{"formula": "clean W(110) surface", "case": "HfCl4 adsorbed on a full inhibitor layer of hexanethiol (bound by HexSH → C6H13S* + ½ H2; 6.1 per nm²), less one molecule per cell,, slab cell with a surface area of 1.48 nm²", "xc": "r²SCAN+rVV10", "remark": "the reference layer relaxed to a lower form", "minimum Hf(molecule)–H(inhibitor) distance [Å]": 3.23, "precursor Hf height above the top non-hydrogen atom of the undisturbed layer [Å]": 1.9, "net charge of the adsorbed molecule by Bader charge analysis [e]": -0.07}
{"formula": "clean Cu(111) surface", "case": "HfI4 adsorbed on a full inhibitor layer of butanethiol (bound by BuSH → C4H9S* + ½ H2; 6.1 per nm²), slab cell with a surface area of 1.48 nm²", "xc": "r²SCAN+rVV10", "minimum Hf(molecule)–H(inhibitor) distance [Å]": 3.40, "precursor Hf height above the top non-hydrogen atom of the undisturbed layer [Å]": 4.2, "net charge of the adsorbed molecule by Bader charge analysis [e]": -0.04}
{"formula": "clean Mo(110) surface", "case": "HfCl4 adsorbed on a full inhibitor layer of butylphosphonic acid (bound by BuPO3H2 → PC4H10O3* + ½ H2; 5.9 per nm²), slab cell with a surface area of 1.54 nm²", "xc": "r²SCAN+rVV10", "minimum Hf(molecule)–H(inhibitor) distance [Å]": 2.84, "precursor Hf height above the top non-hydrogen atom of the undisturbed layer [Å]": 3.3, "net charge of the adsorbed molecule by Bader charge analysis [e]": -0.07}
{"formula": "clean Ru(0001) surface", "case": "HfCl4 adsorbed on a full inhibitor layer of 1-hexyne (bound by BuCCH → C6H9* + ½ H2; 6.3 per nm²), less one molecule per cell,, slab cell with a surface area of 1.57 nm²", "xc": "r²SCAN+rVV10", "minimum Hf(molecule)–H(inhibitor) distance [Å]": 2.80, "precursor Hf height above the top non-hydrogen atom of the undisturbed layer [Å]": 2.8, "net charge of the adsorbed molecule by Bader charge analysis [e]": 0.00}
{"formula": "amorphous HfO2 with 6.7 OH per nm²", "case": "(cyclopentadienyl)tris(dimethylamido)hafnium adsorbed on a full inhibitor layer of (dimethylamino)trimethylsilane (bound by SiMe3(NMe2) + H* → SiC3H9* + C2H7N; 2.5 per nm²), less one molecule per cell,, 1.19 nm² cell", "xc": "r²SCAN+rVV10", "remark": "one patch of a glass that a learned potential made", "minimum Hf(molecule)–H(inhibitor) distance [Å]": 3.14, "precursor Hf height above the top non-hydrogen atom of the undisturbed layer [Å]": -0.4, "net charge of the adsorbed molecule by Bader charge analysis [e]": 0.02}